DFT results

Compound, Space group, System, measured, Method, Remark, Result
ordered Hg0.5Cd0.5S, "P6_3mc, No. 186", shear strain of +1.5% between the [0001] and [11-20] directions, -, B3PW91, -, calculated smallest direct gap 1.342 eV
Cd2SbNbAs4, "Pmm2, No. 25", -, -, optB86b-vdW, -, atomic volume 28.5 Å³/atom
MnFe2, P-3m1, -0.75% biaxial strain in the (0001) plane, -, MEAM (force field), -, atomic volume 11.8 Å³/atom
CsOs2O6, "Fd-3m, No. 227", under 3 GPa, "CsOs2O6 (β-pyrochlore, Fd-3m) at ambient pressure: band gap 0 eV (a metal, no gap)", DFT-r2SCAN, -, calculated Eg 0.00 eV
Cs3AuS, P63/mmc, -, -, DFT-PBEsol, -, effective mass of electrons 0.57 m_0
MnCo2, "Fd-3m, No. 227", -, -, PET-OMat-S (machine-learned potential), -, "speed of sound (longitudinal, polycrystalline) 5.380 km/s; isotropic aggregate VS 2.570 km/s; Debye temperature derived from elastic moduli 372.8 K"
SrAg2ZrS4, Cmm2, -, -, DFT-r2SCAN, -, mh* (harmonic average over directions) 0.803 m_0; polycrystalline shear modulus in the Voigt-Reuss-Hill approximation 25.28 GPa; VRH Young's modulus 66.02 GPa
ordered W0.25Mo0.75SSe, "P3m1, No. 156", shear strain of +5.4% between the [11-20] and [1-100] directions, -, PBE+D3(BJ), doubtful: the gap is so narrow that the bands may be inverted, effective mass of electrons 0.64 m_0